{"compound": "Y2SnC", "space_group": "P63/mmc", "system": "(11-20) surface, 5.4 Å film", "method": "DFT-r2SCAN", "E_vac − E_F [eV]": 2.75}
{"compound": "rhombohedral MnB₂SnO₆", "space_group": "R-3, no. 148", "method": "DFT-HSE06", "calculated largest gap near E_F [eV]": 3.930, "calculated HOMO-LUMO gap [eV]": 3.930, "maximum site-projected spin moment [μB]": 4.499}
{"compound": "monoclinic Sc₅MoN₆ (010) surface", "space_group": "C2/m, no. 12", "system": "d_slab = 14.0 Å", "method": "DFT-HSE06", "mean density of states in a window of roughly ±0.2 eV centred on E_F [states/eV per atom]": 0.369}
{"compound": "monoclinic MgCu₂SiSe₃Te (010) surface", "space_group": "Cm, no. 8", "system": "d_slab = 16.3 Å", "method": "DFT-PBEsol", "valence band maximum below the vacuum level [eV]": 5.46}
{"compound": "hexagonal Sc₂AsSe", "space_group": "P6₃/mmc, no. 194", "system": "Bi_Sc center, dopant: Bi, 25%", "method": "DFT-PBEsol", "mean density of states in a window of roughly ±0.4 eV centred on E_F [states/eV per atom]": 0.509}
{"compound": "Ga5PAs3Sb", "space_group": "Cm", "system": "(010) surface, 6.0 Å film", "method": "DFT-r2SCAN", "specific surface energy [J/m^2]": 0.72}
{"compound": "tetragonal Ge₂SiN₄", "space_group": "I4₁/amd, no. 141", "system": "In_Ge center, on 1 of 8 sublattice sites", "method": "MACE-MPA-0 (machine-learned potential)", "substitution energy E_sub [eV]": 1.66}
{"compound": "trigonal In₃B₃P₅As", "space_group": "P3m1, no. 156", "system": "Al_In center (site 2 of 3), on 1 of 9 sublattice sites", "method": "DFT-HSE06", "remark": "doubtful: it includes the strain energy of another functional's geometry", "substitution energy E_sub [eV]": -1.51}
{"compound": "tetragonal MoPt₇", "space_group": "I4/mmm, no. 139", "system": "neutral V_Mo center, supercell size: 40 atoms", "method": "DFT-PBEsol", "mean density of states in a window of roughly ±0.4 eV centred on E_F [states/eV per atom]": 1.095}
{"compound": "RuPt2Ni2Al5", "space_group": "P4mm", "system": "(110) surface, 4.2 Å film", "method": "HSEsol+SOC", "remark": "doubtful: it includes the strain energy of another functional's geometry", "specific surface energy [J/m^2]": 1.91}
{"compound": "tetragonal Fe₄Co₃Ni₉", "space_group": "P-4m2, no. 115", "system": "Pd_Ni center (site 3 of 5), dopant: Pd, 11.1%", "method": "PBEsol+DMFT", "largest screened d-shell local moment in the paramagnetic phase [μB]": 2.623, "max. instantaneous d moment [μB]": 2.808}
{"compound": "Sc3Ir3Ge2Si", "space_group": "P31m", "method": "TPSS", "mean density of states in a window of roughly ±0.4 eV centred on E_F [states/eV per atom]": 0.336}
{"compound": "orthorhombic V₃Pd₄", "space_group": "Cmmm, no. 65", "system": "Pt_Pd center (15-fold site), on 1 of 16 sublattice sites", "method": "SCAN+rVV10", "remark": "doubtful: it includes the strain energy of another functional's geometry", "substitution energy E_sub [eV]": -0.59}
{"compound": "tetragonal Nb₄ZnSi (101) surface", "space_group": "P4/mcc, no. 124", "system": "d_slab = 7.8 Å", "method": "r²SCAN+SOC", "mean density of states in a window of roughly ±0.2 eV centred on E_F [states/eV per atom]": 0.811}
{"compound": "monoclinic Hf₂CoSn (010) surface", "space_group": "P2₁/m, no. 11", "system": "d_slab = 5.4 Å", "method": "DFT-r2SCAN", "specific surface energy [J/m^2]": 1.80}
{"compound": "monoclinic Sc₅NO₅", "space_group": "C2/m, no. 12", "method": "vdW-DF3-opt1", "mean density of states in a window of roughly ±0.4 eV centred on E_F [states/eV per atom]": 0.247}
{"compound": "Hf5TiSi6", "space_group": "C2", "method": "SevenNet-0 (machine-learned potential)", "G_H [GPa]": 59.00, "Hill-averaged Young's modulus [GPa]": 157.1, "Γ-point frequency of the computational cell's topmost phonon branch [cm⁻¹]": 394.8, "formation energy referenced to the Cmcm phases of TiSi and HfSi [meV per atom]": 11.50, "Poisson's ratio (Voigt–Reuss–Hill average)": 0.332, "longitudinal sound velocity v_l (polycrystalline) [km s⁻¹]": 5.069}
{"compound": "orthorhombic Hf₃Ga₃Al₄Tl₂", "space_group": "F222, no. 22", "method": "DFT-r2SCAN", "volume [A^3/atom]": 18.3}
{"compound": "LiCrBr4", "system": "neutral Cr vacancy in a sheet, 36-atom cell, from the pure elements", "method": "optPBE-vdW", "remark": "doubtful: it includes the strain energy of another functional's geometry", "formation energy [eV]": 4.38}
{"compound": "trigonal CoAg₃Cu₂", "space_group": "P3m1, no. 156", "method": "DFT-PBEsol", "C13 [GPa]": 94.94, "C33 [GPa]": 223.5, "C44 [GPa]": 38.61, "maximum site-projected spin moment [μB]": 1.711, "Poisson's ratio (Voigt–Reuss–Hill average)": 0.355, "longitudinal sound velocity v_l (polycrystalline) [km s⁻¹]": 4.527}
{"compound": "ScAgSn", "space_group": "P63mc", "system": "In substituting for Sn, 1 in 12", "method": "PET-OMAD-S (machine-learned potential)", "substitution energy E_sub [eV]": 0.50}
{"compound": "cubic MnFeNiGa (110) surface", "space_group": "F-43m, no. 216", "system": "d_slab = 8.0 Å", "method": "DFT-PBEsol", "remark": "doubtful", "average nearest-neighbor distance [Å]": 2.392, "film thickness measured between the outermost atomic centers [Å]": 6.341, "min. internuclear distance [Å]": 2.333}
{"compound": "CePdP", "space_group": "P63/mmc", "method": "DFT-r2SCAN", "maximum site-projected spin moment [μB]": 0.877}
{"compound": "TiMo5IrAg", "space_group": "Pmm2", "system": "Mg substituting for Ag, 1 in 4", "method": "DFT (LDA)", "mean density of states in a window of roughly ±0.4 eV centred on E_F [states/eV per atom]": 0.991}
{"compound": "tetragonal Ta₄WMo₅", "space_group": "P4/mmm, no. 123", "method": "DFT-PBEsol", "mean density of states in a window of roughly ±0.2 eV centred on E_F [states/eV per atom]": 0.531, "G_H [GPa]": 105.3, "Hill-averaged Young's modulus [GPa]": 278.1, "C11 [GPa]": 449.7, "C12 [GPa]": 161.0, "C13 [GPa]": 164.4}
{"compound": "Ca2Ni6GeC", "space_group": "R-3m", "system": "Co substituting for Ni, 1 in 24", "method": "DFT-r2SCAN", "length of lattice vector a [Å]": 5.285, "unit-cell edge length c [Å]": 17.19, "average distance from the dopant atom to the nearest neighboring atom [Å]": 1.848, "atomic volume change ΔΩ/Ω_0 [%]": -0.127}
{"compound": "trigonal Hf₃Sn₂S₂Se₈", "space_group": "P-3m1, no. 164", "system": "neutral V_Se center (site 4 of 4), supercell size: 45 atoms", "method": "r²SCAN+D3(BJ)", "average nearest-neighbor outward relaxation at the defect site [Å]": 0.349, "maximum atomic displacement in the host lattice [Å]": 0.367}
{"compound": "orthorhombic ErSCl", "space_group": "Pmmn, no. 59", "system": "two-dimensional (2D) nanosheet, 1-layer slab", "method": "HSE06+D3(BJ)", "net magnetic moment μ [μB per atom]": 1.00}
{"compound": "indium monoantimonide (InSb)", "system": "Sr_In center, on 1 of 16 sublattice sites", "method": "DFT-PBEsol", "remark": "doubtful", "total spin magnetic moment of the cell [μB]": 0.388, "maximum site-projected spin moment [μB]": 0.024}
{"compound": "cubic K₂HfTaO₆", "space_group": "Fm-3m, no. 225", "system": "Y_K center, on 1 of 8 sublattice sites", "method": "TM", "remark": "doubtful: it includes the strain energy of another functional's geometry", "substitution energy E_sub [eV]": -7.01}
{"compound": "Na2MnGeO4", "space_group": "Pc", "system": "neutral Na vacancy (site 1 of 2), 32-atom cell", "method": "DFT-r2SCAN", "total spin magnetic moment of the cell [μB]": 19, "maximum site-projected spin moment [μB]": 4.096}
{"compound": "orthorhombic WTiMo₂S₈", "space_group": "Imm2, no. 44", "system": "neutral Ti_Mo center, supercell size: 24 atoms", "method": "DFT (LDA)", "mean density of states in a window of roughly ±0.4 eV centred on E_F [states/eV per atom]": 0.539}